DFT results

We ran r²SCAN on the Ir_Co defect in UCoGa5 (P4/mmm) (site fraction 1/4) and found that its lattice constant a is 4.231 Å, its lattice constant c is 6.639 Å, its mean distance from the doped site to its 8 nearest neighbours is 2.538 Å and its change in volume per atom is 1.544 %. We ran r²SCAN on YSc4InN6 (P3m1) and found that its lattice constant a is 3.258 Å and its lattice constant c is 15.82 Å. We ran GGA-PBEsol on an erbium dopant on a ruthenium site in rutile ruthenium dioxide (substituted fraction x = 1/8) and found that its lattice constant a is 4.560 Å, its lattice constant c is 3.088 Å, its mean distance from the doped site to its 6 nearest neighbours is 2.153 Å and its change in volume per atom is 4.094 %. When the As_Se defect (site 1 of 2) in Ga2SeS (Pmn21) (site fraction 1/8) is calculated with r²SCAN+D3(BJ), the lattice constant a is 3.692 Å, the lattice constant b is 15.52 Å, the lattice constant c is 6.386 Å, the mean distance from the doped site to its 3 nearest neighbours is 2.380 Å and the change in volume per atom is -1.074 %. We ran r²SCAN on Nb6IrNi (Pm-3) and found that its lattice constant a is 5.109 Å. We ran r²SCAN on Mg2LaAs2 (P-3m1) and found that its lattice constant a is 4.375 Å, its lattice constant c is 7.274 Å, its density is 4.646 g/cm³, its mean distance to the nearest neighbour is 2.744 Å and its shortest distance between two atoms is 2.640 Å. We ran r²SCAN on the P_Sb defect in Ca6PdSb2 (P-62m) (site fraction 1/6) and found that its lattice constant a is 8.236 Å, its lattice constant c is 4.525 Å, its mean distance from the doped site to its 9 nearest neighbours is 3.213 Å and its change in volume per atom is -2.292 %. When the Co_Cu defect in Cu2ZnSnSe2Te2 (Fmm2) (site fraction 1/8) is calculated with r²SCAN, the lattice constant a is 8.330 Å, the lattice constant b is 8.433 Å, the lattice constant c is 11.78 Å, the mean distance from the doped site to its 4 nearest neighbours is 2.487 Å and the change in volume per atom is 0.109 %. We ran r²SCAN on TaFe2Al (P4/mmm) and found that its lattice constant a is 2.974 Å and its lattice constant c is 5.786 Å. We ran r²SCAN on Sb substituting for Te in Be3ZnTe4 (P-43m) (1 in 32) and found that its lattice constant a is 5.773 Å, its mean distance from the doped site to its 4 nearest neighbours is 2.456 Å and its change in volume per atom is -0.126 %. When SnSi3Ge4 (Pm) is calculated with r²SCAN, the lattice constant a is 6.973 Å, the lattice constant b is 4.022 Å and the lattice constant c is 13.34 Å. We ran GGA-PBEsol on HfFe4Pt (F-43m) and found that its lattice constant a is 6.752 Å. When CsRbAg2HfSe4 (P2) is calculated with r²SCAN, the lattice constant a is 6.309 Å, the lattice constant b is 6.283 Å and the lattice constant c is 7.720 Å. When the Na_Ca defect (8-fold site) in Ca2Ir2GaSi (P4mm) (site fraction 1/8) is calculated with r²SCAN, the lattice constant a is 4.193 Å, the lattice constant c is 6.915 Å, the mean distance from the doped site to its 8 nearest neighbours is 3.106 Å and the change in volume per atom is -0.461 %. When W3MoSeTe7 (P3m1) is calculated with r²SCAN+rVV10, the lattice constant a is 3.508 Å and the lattice constant c is 28.16 Å. We ran r²SCAN on Hf2As (I4/mmm) and found that its lattice constant a is 3.902 Å, its lattice constant c is 14.93 Å, its density is 12.62 g/cm³, its mean distance to the nearest neighbour is 2.746 Å and its mean distance from As to its 9 nearest neighbours is 2.821 Å.